{"compound": "α-cristobalite SiO2(101) surface with 4.9 single silanol groups/nm²", "system": "reaction O-SiH3* + HCOOH → O-SiH2(O2CH)* + H2 (co-reactant's ligand exchange; following O-H* + SiH3(NiPr2) → O-SiH3* + HNiPr2; the grafted Si is bonded to one O of the surface), 1.63 nm² cell", "method": "r2SCAN+rVV10", "remark": "this method missed its lab check on barriers", "reaction barrier with respect to the adsorbed initial state [eV]": 1.17, "E_TS relative to the separated reactants [eV]": 0.40, "reverse activation energy relative to the adsorbed products [eV]": 1.35}
{"compound": "Ge(001)-(2×1):H", "system": "reaction SiHCl3(g) + H* → SiHCl2* + HCl(g) (exchange with a surface group; the two bonds swap partners) at a surface Ge atom, 2.56 nm² cell", "method": "ωB97M-V//r2SCAN+rVV10", "remark": "not checked against measurements", "energy barrier measured from the adsorbed state [eV]": 2.00, "transition state energy with respect to the isolated reactants [eV]": 1.57, "reverse activation energy from the adsorbed products [eV]": 1.43, "E_a,overall incl. desorption (largest energy increase from any state to a later one) [eV]": 2.00}